rhombohedral Bi2Te3 (space group R-3m), Co on Bi's site / DD-RSH-CAM (remark: a further charge may be stable; this method missed its lab check) / highest stable charge 0.00 e / lowest stable charge -1 e
3C-SiC (space group F-43m), B_C–B_C pair, 3C polytype, charge -1, spin 1/2, about C2v symmetry, nucleus: Si with 2 C at 1.88 Å and 2 B at 1.96 to 1.97 Å, 1.96 Å from the atom with the most spin / HSE06 hybrid DFT (remark: the isotropic part lacks core polarization) / isotropic ²⁹Si hyperfine coupling a 28.1 MHz / axial ²⁹Si hyperfine coupling b (A∥ = a + 2b) -26.6 MHz
hydroxylated α-Al2O3(0001) (15.3 bridging OH/nm²), band of the O-H stretch of hydrogen-bonded OH bonded to two Al (mixed with the O-H stretch of weakly hydrogen-bonded OH bonded to two Al; one mode per cell) at the reacting site after the step O-H* + SiH2Cl2 → O-SiH2Cl* + HCl, cell area 1.4 nm² / DFT (PBEsol) (remark: such values missed their lab check in r2SCAN+rVV10; the product may have lower forms) / harmonic wavenumber 3621 cm-1
ZrSiO4 (space group I41/amd), Au on Zr's site / r2SCAN with HSE06 band edges (remark: a charge may not be stable; the carriers may be the host's own) / highest stable charge 3 e
MoP (space group P-6m2), F trapped at a vacancy of P, F next to 6 Mo and 1 P, including the vacancy's formation, F taken from F2 gas, removed P referred to the pure element / r2SCAN+rVV10 on rescaled r2SCAN geometries (remark: not checked against measurements) / solution energy (without zero-point energy) 1.00 eV / solution energy (with zero-point energy from r2SCAN) 1.01 eV
SiH3SiH2 adsorbed on a CoSi2(111) slab, Si-terminated and precovered with 3.4 EtCp per nm², surface cell area 1.49 nm² / rev-vdW-DF2 (remark: the layer has a lower arrangement that the search missed) / shortest bond from adsorbate Si to surface Co 2.27 Å / shortest bond from adsorbate Si to surface Si 2.48 Å / shortest bond from adsorbate H to surface Si 1.71 Å / longest Si-H bond length within the adsorbate 1.72 Å / Si-Si bond length within the adsorbate 2.38 Å
O vacancy with added F near the Al2O3/Al0.25Ga0.75N(0001) interface, 1.1 Å from the N-face Al0.25Ga0.75N (000-1) interface (interface 2) into the amorphous Al2O3 / HSE06 hybrid DFT (remark: one site in one model; the defect moves or rebonds away from this site; not checked against measurements) / binding energy (positive if bound) relative to a free F atom (charge +1 before and after) 7.07 eV / binding energy (positive if bound) relative to a free F atom (Fermi level at mid-gap of Al0.25Ga0.75N) 6.73 eV / binding energy (positive if bound) relative to a free F atom (Fermi level at the CBM of Al0.25Ga0.75N) 4.88 eV
monolayer PtS2 supported by a polar CuGaP2Se6 monolayer, √3×√3 PtS2 on the Cu-free side of the 1×1 polar layer, rotated 30°, polar layer strained to match and polarized away from the interface / r2SCAN+rVV10 (remark: not checked against measurements; the polarity is only the starting one, as the polar layer doesn't keep both) / interlayer binding energy 19.31 meV/Å² / interlayer spacing between the facing atomic planes 3.090 Å / electrostatic potential step (vacuum above minus below) -0.403 V / electron transfer from the polar layer to PtS2 12.04 ×10¹² cm⁻²
adsorbate-free InAs(110), etch step SF4(g) → 2 F (each on 1 In) + SF2 (on 1 As) (SF4 breaking its S-F bond), 1.57 nm² surface cell / r2SCAN+rVV10 (remark: the saddle may be that of another motion) / zero-point correction to the activation barrier (from the start of the path) -0.02 eV / zero-point correction to the transition-state energy (relative to the separated reactants) -0.02 eV
bare GaAs (110) substrate, Al atom (bonded to 3 C, and to As of the surface) of intact adsorbed AlMe3, surface coverage 0.74 nm⁻² / r2SCAN on r2SCAN+rVV10 geometries / Bader charge of Al (ground state) 2.22 e / Bader charge of Al (with the core hole, counting its charge) 1.94 e / adsorbate's gain of Bader electrons with the core hole (which overstates the charge transfer) 0.64
(101) surface of α-cristobalite SiO2 with 4.9 Q³ silanols/nm², band of the O-H stretch of hydrogen-bonded OH bonded to Si (one mode per cell) at the reacting site after the step O-H* + Hf(NEt2)4 → O-Hf(NEt2)3* + HNEt2, cell area 1.6 nm² / rev-vdW-DF2 (remark: the product may have lower forms) / mean length of the stretching bonds 1.036 Å
Ta substituting for Si at the (211) twin boundary in C11b MoSi2, solute coverage of one atom per 0.85 nm² / RPBE (remark: not checked against measurements) / Rice-Wang change in the work of separation per solute atom (negative if embrittling) (solute at its most stable site on either fracture surface) 0.69 eV